{"formula": "Bi12AuTa3O28", "sg": "P1", "case": "element: H", "xc": "hybrid DFT (HSE06)", "average binding energy per H atom in the voids [eV]": 1.77, "volume expansion upon H insertion [%]": 4.9, "theoretical Eg after H filling [eV]": 1.19}
{"formula": "KSr15MgAl7Nb8O48", "sg": "R3m", "case": "element: H", "xc": "DFT (r2SCAN)", "average binding energy per H atom in the voids [eV]": 1.58, "volume expansion upon H insertion [%]": 0.3, "number of H atoms inserted per formula unit": 1}